PBEsol on HSE06 geometries run on InGaZnO4 (space group P2/m), Zn on Ga's site, Ga and Zn ordered in rows, charge 0, spin 1/2, about Cs symmetry, nucleus: Zn with 4 O at 1.94 to 1.98 Å, part of the defect, 2.52 Å from the atom with the most spin finished: ⁶⁷Zn electric quadrupole coupling e²qQ/h = 8.20 MHz, Voronoi atomic spin population ρ = 0.033 electrons